DFT results

With LDA, we obtain for a two-dimensional crystal of BiSbSe3 (R3m) (1 monolayer) an ionization energy of 5.77 eV.
With rev-vdW-DF2, we obtain for GeBiSbTe4 (C2/m) a computed band gap of 0.34 eV. In experiments on GeBiSbTe4 (trigonal, R-3m), the band gap is 0.2 eV.
Calculations on a (110) slab of ZrAlC2 (P4/mmm) (film thickness 9.1 Å) with PBEsol yield a mean distance to the nearest neighbour of 2.171 Å, a distance between the film's outermost nuclei of 6.918 Å and a shortest distance between two atoms of 2.082 Å.
With PBE+D3(BJ), we obtain for HfZrSe2Te2 (P3m1) a density of states within about 0.4 eV of the Fermi level of 0.238 states/eV per atom.